{"formula": "the gas-phase ligand exchange BBr2CH2CH3 + Zn(C2H5)2 → BBr(CH2CH3)2 + Zn(C2H5)Br", "xc": "ωB97X-D3(BJ)", "distance between the B and Br atoms of the reacting bond in the first reactant [Å]": 1.91, "Mayer bond order in reactant 1 of the B–Br bond involved in the reaction": 1.33, "Hirshfeld atomic charge on boron in reactant 1 [e]": 0.14, "Zn–C bond length (reacting bond, second reactant) [Å]": 1.96, "Mayer bond order of the reacting Zn-C bond in the second reactant": 0.97, "Hirshfeld atomic charge q(Zn) in the second reactant [e]": 0.48}